Simulation summary

Calculations on glassy Ge₁₆Se₅₄S₃₀ with r²SCAN+rVV10 (remark: a learned potential made the glass) yield a mass per unit volume of 3.532 g/cm^3, a Young's modulus of elasticity of 11.4 GPa, a mean number of nearest neighbours of 2.32, a mean bond distance of 2.296 Å and an energy of formation of -0.0668 eV per atom. Calculations on amorphous Hf70Te30 oxide with r²SCAN+rVV10 (remark: a learned potential made the glass) yield a mass per unit volume of 7.928 g/cm^3, a Young's modulus of elasticity of 103 GPa, an average cation coordination number of 5.66, a mean bond distance of 2.073 Å and an energy of formation of -2.93 eV per atom. Calculations on amorphous Si27Te73 with r²SCAN+rVV10 (remark: a learned potential made the glass) yield a mass per unit volume of 4.573 g/cm^3, a Young's modulus of elasticity of 15.6 GPa, a mean number of nearest neighbours of 2.58, a mean bond distance of 2.579 Å and an energy of formation of 0.0317 eV per atom. Calculations on glassy Si₀.₇₂Ca₀.₁₇Al₀.₁₁O₀.₅₆₂N₀.₈₀₉ with r²SCAN+rVV10 (remark: a learned potential made the glass) yield a mass per unit volume of 2.937 g/cm^3, a Young's modulus of elasticity of 160 GPa, an average cation coordination number of 4.38, a mean bond distance of 1.910 Å and an energy of formation of -1.92 eV per atom.